{"formula": "AlBAs2", "sg": "P-3m1", "xc": "LDA", "electronic density of states near the Fermi level (within about 0.2 eV) [states/eV per atom]": 0.332}
{"formula": "Ag2CO3", "sg": "C2/m", "case": "on the lattice of Na2CO3", "xc": "GGA-PBEsol", "remark": "without LO-TO splitting", "highest Γ-point phonon frequency [cm-1]": 1398}
{"formula": "monoclinic Mn4HfCaSi4", "sg": "C2/m, monoclinic", "xc": "r²SCAN", "net magnetic moment μ [μB per atom]": 0.85}
{"formula": "SnGeSe4", "case": "sheet, -1.2% biaxial strain in its plane", "xc": "GGA-PBE", "remark": "without LO-TO splitting", "highest Γ-point phonon frequency [cm-1]": 278}
{"formula": "Cd6S3Se2Te", "sg": "Cm", "case": "+0.5% uniaxial strain along [100]", "xc": "LDA", "distance from Cd to its farthest first-shell neighbor [Å]": 2.754, "strain averaged over the two transverse directions [%]": -0.185}
{"formula": "In2Te3", "case": "two-dimensional structure, in the Sb2Te3 lattice", "xc": "GGA-PBE", "E_vac − E_CBM [eV]": 4.10}
{"formula": "Ti2GeO2", "case": "two-dimensional structure", "xc": "AM05", "remark": "doubtful", "work function φ [eV]": 5.10}
{"formula": "WMo3Se2Te6", "sg": "P3m1", "xc": "revPBE", "remark": "doubtful: it includes the strain energy of another functional's geometry", "formation energy per atom [eV/atom]": -0.20}